NaCl-type GaTe, (110) surface plane, slab thickness = 8.2 Å; r²SCAN (remark: doubtful); vacuum work function: 4.72 eV
Ga4P3Sb (I-42m), (100) surface plane, slab thickness = 8.4 Å; rev-vdW-DF2 (remark: doubtful: the cells may differ in a second way, such as a distortion that only some of them made, so their differences needn't come from the stated change); vacuum work function: 4.86 eV
Au3Ag4 intermetallic, (001)-oriented film, roughly 12 angstroms thick; GGA-PBEsol; vacuum work function: 4.58 eV
C54 TiGe2, (110) surface plane, slab thickness = 6.5 Å; HSE; vacuum work function: 4.61 eV